Computed values

r2SCAN+rVV10 shifted to the HSE06 gap run on YAgCl4 (space group P2/m, #10) finished: refractive index at 589 nm (at 16° from a) = 1.80, refractive index at 589 nm (along b) = 1.87, refractive index at 589 nm (at 11° from c) = 1.87
r2SCAN+rVV10 run on La6SbSe5 (space group C2/m) finished: unscreened plasma energy of free electrons = 4.08 eV, least unscreened plasma energy over polarisations = 3.90 eV, lowest plasmon = 11.33 eV, sunlight absorbed by an opaque piece = 51 %, daylight through a 10 nm film = 69 %, width of hyperbolic range = 0.00 eV